Simulation summary

1. Sr2Cd2P2Te (space group R-3m): r2SCAN+rVV10 with independent particles and r2SCAN+rVV10's gap electronic permittivity by independent particles 8.65, spread of the onset of absorption between polarisations 0.16 eV
2. Zn4P2Se (space group I-4m2), gap: HSE06, wavelength: 589, thickness: 500: r2SCAN with independent particles and HSE06's gap electronic permittivity by independent particles 9.36
3. cesium metaarsenite (CsAsO2) (space group Cc), gap: HSE06, wavelength: 589, thickness: 500: r2SCAN+rVV10 with independent particles and HSE06's gap electronic permittivity by independent particles 3.29
4. NbSeCl (space group R3m), gap: own, wavelength: 589, thickness: 500: r2SCAN with independent particles and r2SCAN's gap electronic permittivity by independent particles 10.97
5. InGaS2 (space group R3m): r2SCAN+rVV10 with independent particles and HSE06's gap electronic permittivity by independent particles 6.42, spread of the onset of absorption between polarisations 1.12 eV, limiting solar efficiency of a film 500 nm thick 20.1 %, absorption coefficient at 589 nm 1.35 per μm
6. orthorhombic perovskite potassium cadmium fluoride: r2SCAN with independent particles and HSE06's gap electronic permittivity by independent particles 2.19, Abbe number 72.6, spread of the onset of absorption between polarisations 0.01 eV, absorption coefficient at 589 nm 0.00 per μm
7. CaAl2Se4 (space group Cccm): r2SCAN with independent particles and G0W0's gap electronic permittivity by independent particles 5.07, Abbe number 21.7, spread of the onset of absorption between polarisations 0.10 eV, absorption coefficient at 230 nm 27.35 per μm
8. Ba3ReN4F (space group I4/mcm): r2SCAN with independent particles and HSE06's gap electronic permittivity by independent particles 5.33, Abbe number 13.1, spread of the onset of absorption between polarisations 0.11 eV, limiting solar efficiency of a film 500 nm thick 3.3 %, absorption coefficient at 589 nm 0.00 per μm
9. Ge2S3 (space group Cmcm): r2SCAN+rVV10 with independent particles and HSE06's gap electronic permittivity by independent particles 5.78, spread of the onset of absorption between polarisations 0.26 eV, limiting solar efficiency of a film 500 nm thick 10.2 %, absorption coefficient at 589 nm 0.00 per μm
10. Rb4BeP2 (space group R-3m): an independent-particle absorption spectrum (r2SCAN+rVV10, shifted to HSE06's gap) electronic permittivity by independent particles 4.51, spread of the onset of absorption between polarisations 0.06 eV, calculated height of the onset of absorption above the band gap 0.78 eV
11. AgMoO2(AsO4) (space group P21/c): r2SCAN with independent particles and HSE06's gap electronic permittivity by independent particles 4.39, Abbe number 15.7, spread of the onset of absorption between polarisations 0.02 eV, limiting solar efficiency of a film 500 nm thick 3.0 %, absorption coefficient at 589 nm 0.00 per μm
12. Cd2(O2)F2 (space group P21/c): an independent-particle absorption spectrum (r2SCAN, shifted to HSE06's gap) electronic permittivity by independent particles 3.00, Abbe number 38.8, spread of the onset of absorption between polarisations 0.61 eV, calculated height of the onset of absorption above the band gap 0.99 eV